Calculated properties

| Crystal | Symmetry | Case | Functional | Ru–Ru distance for the most elongated Ru–Ru neighbor pair under 0% shear strain [Å] | Ru–Ru distance for the most elongated Ru–Ru neighbor pair under 1.4% shear strain [Å] | Ru–Ru distance for the most elongated Ru–Ru neighbor pair under 3.5% shear strain [Å] | Ru–Ru distance for the most elongated Ru–Ru neighbor pair under 7% shear strain [Å] | Ru–Ru distance for the most elongated Ru–Ru neighbor pair under 10.5% shear strain [Å] | Ru–Ru distance for the most elongated Ru–Ru neighbor pair under 12.2% shear strain [Å] |
|---|---|---|---|---|---|---|---|---|---|
| Ru (elemental ruthenium) | P63/mmc | under a constant hydrostatic pressure of 4 GPa, in shear on (0001) along [1-100], other stresses relaxed, stress and strain counted from the hydrostatic state | DFT (r2SCAN) | 2.631 | 2.650 | 2.680 | 2.739 | 2.817 | 2.867 |